Calculated properties

With PBEsol, we obtain for Cd2Fe2Ge2N [C2/m] a mean distance from the Cd site to its 2 nearest neighbours of 2.679 Å. With r2SCAN+D3(BJ), we obtain for Cd3Bi2S2Cl8 [C2/m] a mean distance from the Cd site to its 2 nearest neighbours of 2.433 Å. Calculations on CdSc2CSn [P4/mmm] with PBEsol (remark: doubtful) yield a mean distance from the Cd site to its 2 nearest neighbours of 2.227 Å.